DFT results

| crystal | space group | case | functional | relative coherence contribution to the lattice thermal conductivity at 300 K (BTE, r2SCAN, one element's mass changed) [%] | four-phonon scattering fraction for heat-carrying modes at 300 K from the Boltzmann transport equation with r2SCAN and an altered atomic mass for one element [%] | mean free path Λ$_{50}$ at which the normalized cumulative κ$_{lat}$ reaches 0.5 (r²SCAN BTE, one element's mass modified, T = 300 K) [nm] | r2SCAN phonon thermal conductivity in the a direction at 300 K from Boltzmann transport theory with one element's mass artificially altered [W/m·K] | b-direction κ$_{ph}$ at 300 K from the Peierls–Boltzmann equation at the r²SCAN level, with one element assigned a different atomic mass [W/m·K] | κ$_{ph}$ ∥ c (300 K, phonon BTE, DFT-r2SCAN, modified mass for one element) [W/m·K] |
|---|---|---|---|---|---|---|---|---|---|
| Y$_{2}$CF$_{2}$ | P6$_{3}$mc | temperature: 300, mass of: Y, mass: 175.0 | Boltzmann equation in r2SCAN, with Y's mass set to 175 | 4.23 | 8.1 | 14.1 | 6.78 | 6.78 | 1.86 |
| BeAs$_{2}$ | C2/c | temperature: 300, mass of: Be, mass: 35.0 | Boltzmann equation in r2SCAN, with Be's mass set to 35 | 0.85 | 6.4 | 170.1 | 32.85 | 30.63 | 28.29 |
| AlIrO$_{3}$ | P6$_{3}$/mmc | temperature: 300, mass of: Ir, mass: 102.9 | Boltzmann equation in r2SCAN, with Ir's mass set to 102.9 | 0.18 | 1.9 | 127.1 | 160.41 | 160.41 | 44.37 |
| ThOBr$_{2}$ | R3m | temperature: 300, mass of: Br, mass: 35.5 | Boltzmann equation in r2SCAN+rVV10, with Br's mass set to 35.5 | 1.00 | 7.0 | 51.0 | 10.52 | 10.52 | 1.85 |
| MgAl$_{2}$SnP$_{4}$ | I$\bar{4}$ | temperature: 300, grain: 20, mass of: Sn, mass: 27.0 | Boltzmann equation in r2SCAN, with Sn's mass set to 27 | 0.32 | 7.6 | 241.0 | 44.95 | 44.95 | 43.36 |
| HfNb3O6 | R-3 | temperature: 300, grain: 50, mass of: Hf, mass: 48.0 | Boltzmann equation in r2SCAN, with Hf's mass set to 48 | 1.84 | 2.1 | 137.4 | 13.94 | 13.94 | 16.30 |
| GeS | Cmc2$_{1}$ | temperature: 300, mass of: Ge, mass: 32.1 | Boltzmann equation in r2SCAN+D4, with Ge's mass set to 32.1 | 0.87 | 6.1 | 28.6 | 17.17 | 3.00 | 7.44 |
| BaCa$_{2}$Sn$_{3}$Te$_{3}$O$_{18}$ | P312 | temperature: 300, mass of: Ba, mass: 226.0 | Boltzmann equation in r2SCAN, with Ba's mass set to 226 | 5.22 | 5.3 | 24.1 | 6.71 | 6.71 | 2.19 |
| ZnSiS$_{3}$ | C222$_{1}$ | temperature: 300, mass of: Zn, mass: 9.0 | Boltzmann equation in r2SCAN+rVV10, with Zn's mass set to 9 | 0.67 | 6.4 | 101.9 | 18.16 | 9.62 | 18.92 |
| cubic CdSe | F$\bar{4}$3m | temperature: 300, mass of: Se, mass: 32.1 | Boltzmann equation in r2SCAN+rVV10, with Se's mass set to 32.1 | 1.52 | 43.2 | 153.9 | 9.03 | 9.03 | 9.03 |
| 3R-MoS2 | R3m | temperature: 300, mass of: Mo, mass: 140.0 | Boltzmann equation in r2SCAN+rVV10, with Mo's mass set to 140 | 0.03 | 2.2 | 177.1 | 103.85 | 103.85 | 2.80 |
| GaAl$_{3}$O$_{6}$ | R3 | temperature: 300, grain: 20, mass of: Ga, mass: 27.0 | Boltzmann equation in r2SCAN, with Ga's mass set to 27 | 2.18 | 3.1 | 49.0 | 26.16 | 26.16 | 27.36 |